First-principles data

## 2H-aluminium nitride, (Ge_Al + Hᵢ) complex, charge +1, spin 1/2, about Cs symmetry, nucleus: N with 4 Al at 1.89 to 1.93 Å and 1 H at 2.10 Å, 2.1 Å from the atom with the most spin
DD-PBE0 on HSE06 geometries results
remark: this charge is never the stable one
isotropic ¹⁴N hfcc: 13.5 MHz
nitrogen-14 anisotropic hyperfine parameter (A∥ − a)/2: 3.78 MHz
¹⁴N quadrupole coupling constant e²qQ/h: 0.24 MHz
Voronoi atomic spin population ρ: 0.068 electrons

## alpha-gallium mononitride, Os_Ga defect, charge +2, spin 1/2, about Cs symmetry, nucleus: N with 1 Os at 1.96 Å and 3 Ga at 2.01 to 2.03 Å, 1.96 Å from the atom with the most spin
r2SCAN on HSE06 geometries results
remark: in a test radical the isotropic part was over 25% off the all-electron value
isotropic ¹⁴N hfcc: 3.31 MHz
nitrogen-14 anisotropic hyperfine parameter (A∥ − a)/2: 3.55 MHz